First-principles data

crystal & symmetry & system & functional & remark & result \\
\hline
tetragonal HfTiTaPd (110) surface & P4mm, #99 & 4.6 Å thick & HISS & doubtful: it includes the strain energy of another functional's geometry & surface energy 2.0 J/m^2 \\
monoclinic ordered Mg₀.₅Hg₀.₅S (010) surface & Cm, #8 & 10.3 Å thick & SCAN+rVV10 & - & computed band-gap energy 2.0 eV \\
orthorhombic Au₄InSn₂ & Pbam, #55 & Zn_In, 1 of 4 replaced & HSE06 & doubtful: it relaxed to a cell whose proportions differ from the given one's by over 8% & energy of substitution 0.2 eV \\
orthorhombic Ca₂ScO₃ (001) surface & Immm, #71 & 4.9 Å thick & r2SCAN & - & surface energy 1.0 J/m^2 \\
wurtzite MnSe (101̄0) surface & - & 14.3 Å thick & HSE06 & not the ground state & magnetic moment per atom 2.5 Bohr magnetons per atom \\
orthorhombic Y₂ScInN₄ (110) surface & Pmm2, #25 & 8.4 Å thick & HSE06 & - & surface energy 2.2 J/m^2 \\
Zr2ZnN & P63/mmc & B substituting for N, 25% B & PBEsol & - & density of electronic states g(E) within roughly 0.4 eV on either side of the Fermi level 0.660 states/eV per atom \\
tetragonal Ta₂MoMn (110) surface & P4/mmm, #123 & 11.0 Å thick & rev-vdW-DF2 & - & work function φ 4.8 eV \\
trigonal H₂P₂ZrO₆ & P3̄, #147 & - & rVV10 & - & effective mass of electrons 1.16 m₀ \\
tetragonal AgZnPO₄ (100) surface & I4̄, #82 & 10.2 Å thick & HSEsol & - & computed direct gap E_g,dir 3.808 eV \\
Sc6Te3S2 & C2 & - & HSEsol+SOC & doubtful: the cell and its end members may not have kept one structure & E_mix (ref. Sc₆S₅ and Sc₆Te₅, both C2/m) 29.51 meV per atom \\
monoclinic YCrO₄F & C2/m, #12 & neutral V_Cr, supercell size: 28 atoms, reference: pure elements & WC & doubtful: it includes the strain energy of another functional's geometry & formation enthalpy 9.7 eV \\
ScSbO4 & I41md & neutral Sb vacancy, 24-atom cell, from the pure elements & PET-OMat-S (machine-learned potential) & - & formation enthalpy 12.2 eV \\
trigonal CaCu₆Sb₄ & P3, #143 & neutral Ca_Sb (9-fold site), supercell size: 33 atoms, reference: pure elements & HSE06 & doubtful: it includes the strain energy of another functional's geometry & formation enthalpy -1.2 eV \\
Ti2Nb2MoNi & P4mm & - & HSEsol & - & computed band-gap energy 0.0 eV \\
orthorhombic TiTaMo₄ (010) surface & Cmmm, #65 & 4.8 Å thick & HSE06 & - & computed band-gap energy 0.0 eV \\
hexagonal Mg₁₄CuAl & P6̄m2, #187 & neutral V_Mg (next to 12 Mg), 48 atoms/cell & AM05 & - & density of electronic states g(E) within roughly 0.4 eV on either side of the Fermi level 0.367 states/eV per atom \\
VMoPt12Pd2 & I4/mmm & - & HSE12s & - & density of electronic states g(E) within roughly 0.4 eV on either side of the Fermi level 0.729 states/eV per atom; E_mix (ref. VPt₆Pd and MoPt₆Pd, both P4/mmm) 0.777 meV per atom \\
tetragonal Fe₂Al (110) surface & I4₁/amd, #141 & 6.3 Å thick & r2SCAN & - & surface energy 2.3 J/m^2 \\
orthorhombic In₃GaP₂As₂ & Fmm2, #42 & Ge_As, 1 of 8 replaced & HSE06 & - & computed highest occupied to lowest unoccupied eigenvalue gap 0.000 eV \\
tetragonal Mg₆AuGa (100) surface & I4/mmm, #139 & 9.8 Å thick & r2SCAN & - & average nearest-neighbor distance 2.881 Å; film thickness measured between the outermost atomic centers 7.885 Å; minimum distance between any two atoms 2.767 Å \\
rhombohedral MoPd₂ (112̄0) surface & R3̄m, #166 & 11.0 Å thick & MACE-MPA-0 (machine-learned potential) & - & surface energy 1.8 J/m^2 \\
monoclinic ordered MoS₀.₇₅Te₁.₂₅ & Cm, #8 & - & GLLB-SC & - & effective mass of electrons 0.84 m₀ \\
monoclinic ordered Ge₀.₅₆₂₅Si₀.₄₃₇₅ & Cm, #8 & neutral V_Ge (site 4 of 9), 48 atoms/cell & PBEsol & - & computed highest occupied to lowest unoccupied eigenvalue gap 0.000 eV \\